DFT results

* gas-phase dissociative electron attachment e⁻ + SiCl2(OEt) → SiCl2⁻ + OEt: CCSD(T)//ωB97X-D3(BJ) (remark: not checked against measurements; a structure keeps a stray imaginary mode) thermochemical onset at 0 K 1.90 eV